Computed values

Pt$_4$Ga$_7$ (#215) was studied in r2SCAN, where its net magnetic moment μ equals 0.00 μ_B/atom.
Within r2SCAN+rVV10, MgSeO$_3$ (#11) is found to have a net magnetic moment μ of 0.00 μ_B/atom.
Within r2SCAN+rVV10, Cr2CuAs2 (Immm) (remark: the magnetic order is undecided) is found to have a net magnetic moment μ of 0.00 μ_B/atom.
B5C2 (Cc) was studied in r2SCAN, where its net magnetic moment μ equals 0.00 μ_B/atom.
Bi$_2$NiO$_5$ (#139) was studied in r2SCAN+U+rVV10, where its net magnetic moment μ equals 0.00 μ_B/atom.
Zn2OS (R3m) was studied in r2SCAN+rVV10, where its net magnetic moment μ equals 0.00 μ_B/atom.
AcNbO$_4$ (#13) was studied in r2SCAN, where its net magnetic moment μ equals 0.00 μ_B/atom.
Within r2SCAN, B2 MnNi is found to have a net magnetic moment μ of 2.40 μ_B/atom.